Cl3 K2 Na1 (#164), P3m1 order with 17% unlike pairs / SevenNet-l3i5 (machine-learned potential) / relative energy taking the P-3m1 atomic ordering with 33% unlike-species pairs as zero: 0.986 meV atom⁻¹